formula & case & functional & remark & result \\
\hline
non-crystalline Ga$_2$O$_3$ & O atom (of a hydroxyl; neighbours Ga at 1.87 Å (which has 4 O), Ga at 2.22 Å (5 O); H at 0.969 Å; 0.97 Å from the defect) at interstitial H (charge +1; as a hydroxyl; nearest metals Ga at 2.4 Å, Ga at 2.7 Å, Ga at 3.1 Å, Ga at 3.3 Å and Ga at 3.3 Å) & HSE06 ΔSCF on r2SCAN geometries & a learned potential made the glass; without the cell's charged background, about 0.2 eV higher per unit of positive charge & O 1s core-level binding energy shift relative to the O average in the defect-free film 1.52 eV \\
amorphous In-Zn mixed oxide with a molar In-to-Zn ratio of 5:1 & In atom (bonded to 5 O at 2.04 to 2.18 Å), defect-free, quenched sample 6 & r2SCAN with semicore states & such values missed their lab check, which had only other elements; a learned potential made the glass & ¹¹⁵In quadrupolar coupling constant C_Q -237 MHz \\
reactant adduct in the vapor-phase ligand-exchange step SnH$_2$Cl$_2$ + BH$_3$ → SnH$_3$Cl + BH$_2$Cl & singlet & ωB97X-D3(BJ) & - & r_Sn–Cl (bond cleaved in the reaction) 2.29 Å; Sn-Cl Mayer bond order (bond broken by the reaction) 1.02; r_B–H (bond cleaved in the reaction) 1.24 Å; B-H Mayer bond order (bond broken by the reaction) 0.71; Sn–H separation for the bond created by the reaction 2.11 Å; Mayer bond order of the Sn–H bond formed in the reaction 0.23 \\
hexagonal BN & V$_{B}$, net spin 2 μB at charge -1 and 1 μB at charge -2 & DFT-HSE06 & - & configuration-coordinate difference ΔQ between the q = -1 and q = -2 equilibrium geometries 5.57 amu^½ Å; largest atom displacement on changing charge state, -1/-2 1.01 Å \\